triclinic NiSe2I2Br4 (P-1); r²SCAN+rVV10; mass that the first step gives off as I: 32.1 %
Ac6PtI10 (P-1); r²SCAN+rVV10; mass that the first step gives off as I: 22.5 %
hexagonal Cs2CaScI6 (P63/mmc); r²SCAN+rVV10; mass that the first step gives off as I: 22.8 %